Simulation summary

Q: What does HSE06 give for O vacancy with added F near the amorphous SiO$_{2}$/amorphous InGaZnO$_{4}$ interface (model 2) (at a depth of 1.2 Å in amorphous InGaZnO$_{4}$ from interface 1) (remark: one site in one model; the defect moves or rebonds away from this site; a nearby site is lower; a lower state of another sort isn't counted; a lower structure may be missing; not checked against measurements)?
A: The binding energy relative to interstitial F 7.0 Å into amorphous InGaZnO$_{4}$, bound positive, Fermi level at the amorphous InGaZnO$_{4}$ valence band edge is 1.49 eV.